First-principles data

Calculations on interstitial H in amorphous In-W oxide (In:W = 14:1) (156-atom sample no. 2) with r2SCAN meta-GGA (remark: a learned potential made the glass; not checked against measurements) yield a site-averaged energy over all O sites above the lowest-energy form found, q = +1 of 0.59 eV and a standard deviation of the energy over all O sites, charge +1 of 0.30 eV.
Calculations on H at an interstitial site in amorphous In-Si-Zn oxide (In:Si:Zn = 3:1:2 at. ratio) (realization no. 5 of the 145-atom cell) with r2SCAN meta-GGA (remark: a learned potential made the glass; not checked against measurements) yield a site-averaged energy over all O sites above the lowest-energy form found, q = +1 of 1.10 eV and a standard deviation of the energy over all O sites, charge +1 of 0.52 eV.